First-principles data

## CoK2CsO2 (I4/mmm), neutral Cs_i defect, supercell size: 30 atoms
r2SCAN meta-GGA results
remark: doubtful
cell spin magnetic moment: 9.007 Bohr magnetons

## stibnite (Sb2S3), Cu_Sb defect (5-fold site), 1 in every 16 substituted
r2SCAN+rVV10 results
cell spin magnetic moment: 1.985 Bohr magnetons
largest atomic spin magnetic moment: 0.530 Bohr magnetons

## KLiCu2Cl4 (I222), neutral Cl vacancy, 32-atom cell
GGA-PBEsol results
cell spin magnetic moment: 1 Bohr magnetons

## zinc-blende ZnS (F-43m), Ti substituting for Zn, 1 in 16
vdW-DF results
cell spin magnetic moment: 2 Bohr magnetons
largest atomic spin magnetic moment: 1.720 Bohr magnetons